Computed values

B2NP [Pmm2], under 1 GPa pressure by PBE+D3(BJ) → longest B–neighbour distance in the first coordination sphere 1.549 Å, relative volume change -2.983 %